Within GGA-PBEsol, InGa2PSb2 in Imm2 (+0.8% uniaxial strain along [100]) is found to have a strain energy E_s of 0.398 meV atom⁻¹ and a uniaxial stress (tension positive) of 0.628 GPa.